monoclinic BiSbS3 (C2, monoclinic) by PBE+D3(BJ) (remark: doubtful: it relaxed to a cell whose proportions differ from the given one's by over 8%) => volume 24.3 Å³ per atom
monoclinic TaPtSe4 (P2/m, monoclinic), at 2 GPa by r2SCAN+rVV10 => volume 21.8 Å³ per atom